DFT results

Calculations on TiMoRu2 (P4/mmm) with MACE-MPA-0 (machine-learned potential) yield an elastic constant C44 of 107.8 GPa.